Computed values

N_O-H complex near the a-Al2O3/a-InGaZn4O7 interface, in the amorphous InGaZn4O7, 2.2 Å away from interface 1 by r²SCAN (remark: one site in one model; not checked against measurements) -> hydrogen binding energy with respect to interstitial H 6.9 Å into amorphous InGaZn4O7 (positive = bound), Fermi level in the middle of the amorphous InGaZn4O7 band gap 0.22 eV, binding energy of H relative to interstitial H at 6.9 Å into the amorphous InGaZn4O7, positive for bound, E_F at the a-InGaZn4O7 CBM 0.58 eV